{"compound": "Y2ScInN4 (yttrium scandium indium nitride)", "space_group": "R3m, rhombohedral", "method": "MACE-MPA-0+D3(BJ) (machine-learned potential)", "lowest zone-centre optic mode frequency (negative when imaginary) [1/cm]": 81.06}
{"compound": "In5GaAs6 (indium gallium arsenide)", "space_group": "P3m1, trigonal", "method": "B3LYP", "remark": "doubtful: the run may have ended in a false, metastable or unconverged electronic or spin state", "calculated minimum vertical band gap [eV]": 0.441}
{"compound": "CuAu-type BiNa", "method": "GGA-PBEsol", "volume per atom [Å3/atom]": 28}
{"compound": "TaHf2S5Se", "space_group": "P3m1, trigonal", "system": "uniaxial strain ε = +3% along [1-100]", "method": "PBE+D3(BJ)", "density of states N(E) averaged over approximately EF ± 0.2 eV [states/eV per atom]": 0.293, "energy relative to the unstrained structure [meV atom⁻¹]": 7.586, "uniaxial tensile stress (negative in compression) [GPa]": 3.936}